According to the RPA on the volume (on r²SCAN's orbitals), the lithium silver chloride LiAg₂Cl₃ (space group P3̄m1, #164) has a volume by the RPA of 19.65 Å³ per atom.

According to the RPA on the volume (on r²SCAN's orbitals), Sr2Al2SiO7 (space group Cmm2) has a volume by the RPA of 13.57 Å³ per atom.